First-principles data

formula & symmetry & system & functional & remark & result \\
\hline
a shorted capacitor of polar (Pca21) ZrO2 (001) between Ru(0001) electrodes & - & 8 cation planes thick, hcp Ru strained to fit the film, abrupt single-domain model, polarization counted from cubic fluorite & TASK on r2SCAN+rVV10 geometries & the same calculation in r2SCAN+rVV10 missed its lab check; the electrode is strained by up to 5.5%; includes any change in the interface's bonding & Δφ$_{Bn}$ on switching P from pointing toward the electrode to pointing away from it -0.53 eV \\
α-cristobalite SiO2(101) with 4.9 single silanols per nm² & - & band of the rock of CH3 bonded to C (mixed with the C-C stretch of CH2 bonded to C and Si; wag of CH2 bonded to C and Si; one mode per cell) at the reacting site after the step O-H* + Si(nPr)Cl3 → O-Si(nPr)Cl2* + HCl, 1.6 nm² cell & r2SCAN+rVV10 & the product may have lower forms & share of the assigned vibration in the band 39 % \\
($\bar{1}$11) face of bare monoclinic HfO$_2$ & - & ordered monolayer of the carboxylic acid C7H5F9O2 (R-COOH → RCOO* + H*, R = 1H,1H,2H,2H-perfluorohexyl, H* on a surface anion), grafting density 3.44 molecules/nm², 3 per simulation cell & rev-vdW-DF2 & this kind of calculation missed its lab check & adlayer thickness from the outermost atom of the uncoated surface to that of the adsorbates, disregarding hydrogen 8.6 Å \\
platinum dialuminide & Fm$\bar{3}$m, #225 & fluorite-type, (001)[110] shear at a fixed pressure of 4 GPa, other stresses relaxed, stresses and strains counted from the 4 GPa hydrostatic state & r²SCAN & - & volume strain ε$_V$ under 1.4% applied shear strain 0.0 %; volume strain ε$_V$ under 3.5% applied shear strain 0.0 %; volume strain ε$_V$ under 7% applied shear strain -0.1 % \\
ordered Hf$_{0.5}$Zr$_{0.5}$O$_2$ & Pc, #7 & substitutional Y impurity at the Hf site paired with a substitutional C impurity at the O site, ferroelectric orthorhombic phase with alternating (001) planes of Hf and Zr, q = +1, at the O site neighboring 2 Zr at 2.04–2.16 Å and 1 Hf at 2.13 Å & r²SCAN & such values missed their lab check & initial-state ΔBE(O 1s) vs. defect-free crystal (single atom at r = 2.3 Å from defect center) 1.64 eV; initial-state ΔBE(O 1s) vs. defect-free crystal (single atom at r = 2.4 Å from defect center) 0.19 eV; initial-state ΔBE(O 1s) vs. defect-free crystal (single atom at r = 2.5 Å from defect center) -0.07 eV; initial-state ΔBE(O 1s) vs. defect-free crystal (single atom at r = 2.6 Å from defect center) 0.38 eV; oxygen 1s initial-state core-level shift (CLS) in binding energy with respect to the pristine crystal, for the one atom with the lower value among 2 inequivalent types 2.8 Å from the center of the defect -0.10 eV; initial-state O 1s core-level shift (CLS, binding-energy scale) from pristine bulk for one atom in the shell 2.8 Å from the defect center, higher in value of the shell's 2 site classes 1.57 eV \\
Ga vacancy with 3 added H near the amorphous SiO$_2$/amorphous InGaZnO$_4$ interface & - & at a depth of 2.6 Å in amorphous InGaZnO$_4$ from interface 1 & HSE06 & one site in one model; includes a wider rearrangement of the stack; not checked against measurements & passivation reaction energy at the midgap Fermi level of amorphous InGaZnO$_4$, chemical potential set by H$_2$ molecules (negative if exothermic) -7.04 eV \\
amorphous oxide with a metal composition of In:Ga:Zn = 10:1:1 & - & nearest metal to an H on metal at an O vacancy holding one H (charge +1) & r2SCAN ΔSCF & not checked against measurements; a learned potential made the glass; without the cell's charged background, about 0.2 eV higher per unit of positive charge & ΔE$_B$(In 3d) relative to the In average in the defect-free film (mean of 15 sites where the atom is In) 0.35 eV; min. ΔBE(In 3d) (15 In sites, vs. mean In BE of the defect-free film) 0.13 eV; In 3d BE shift vs. the defect-free film's In mean (highest of 15 sites occupied by In) 0.64 eV; mean In 3d binding-energy shift of the 10 sites coordinated by 4 O and 1 H, referenced to the mean for In in the defect-free film 0.30 eV \\
reaction CoCp(CO)* → Co(Cp)* + CO* on Co(0001) & - & - & RPBE//rev-vdW-DF2 & - & forward activation barrier from the adsorbed reactant 0.27 eV \\